Computed values

formula; space group; case; functional; remark; hole mass (harmonic mean over directions) [m_e]
GaAl₂BAs₄; Cm; +1.6% uniaxial strain along [100]; DFT (PBEsol); doubtful: the gap is so narrow that the bands may be inverted; 0.170